Simulation summary

crystal & space group & system & theory & remark & highest optical phonon frequency at Γ [cm⁻¹] \\
\hline
tetragonal ordered Zn$_{0.5}$Cd$_{0.5}$O & #123 & - & vdW-DF2 & without LO-TO splitting & 428 \\
Kr & Pm-3n & at 6 GPa & DFT (LDA) & without LO-TO splitting & 196 \\
rhombohedral AgIO$_3$ & #160 & - & DFT (PBEsol) & without LO-TO splitting & 692 \\
rhombohedral H$_6$O$_2$ICl & #160 & -3% biaxial strain in the (0001) plane & HSE06+D3 & without LO-TO splitting & 3104 \\
hexagonal MgCu$_5$ & #191 & - & SevenNet-0 (machine-learned potential) & without LO-TO splitting & 298 \\
BaMgAg2 & R-3m & - & MACE-MPA-0 (machine-learned potential) & without LO-TO splitting & 207 \\
monoclinic ordered Ba$_{0.5}$Sr$_{0.5}$ScS$_3$ & #8 & - & DFT (PBEsol) & without LO-TO splitting & 425 \\
orthorhombic ordered In$_{0.75}$Al$_{0.25}$Sb$_{0.25}$As$_{0.75}$ & #25 & on the lattice of In3AlSbP3 & DFT (r2SCAN) & without LO-TO splitting & 366 \\
trigonal Ta$_2$Nb$_2$CN & #156 & +2% biaxial strain in the (11-20) plane, other dimensions held & PET-OMat-S (machine-learned potential) & without LO-TO splitting & 610 \\
tetragonal LuRuIn$_5$ & #123 & - & DFT (PBEsol) & without LO-TO splitting & 209 \\
monoclinic Na$_2$CuGaF$_6$ & #12 & - & r²SCAN+D4 & without LO-TO splitting & 569 \\
wolframite-type GaTaO$_4$ & - & -1.2% biaxial strain in the (001) plane & MACE-MPA-0+D3(BJ) (machine-learned potential) & without LO-TO splitting & 829 \\